DFT results

## tetragonal Al<sub>4</sub>CuRu(101) surface [P4/nbm, No. 125], 11.7 Å thick film
r²SCAN results
work function φ: 4.71 eV

## tetragonal Al<sub>4</sub>Mo(100) surface [I4/m, No. 87], 9.8 Å thick film
r²SCAN results
work function φ: 4.65 eV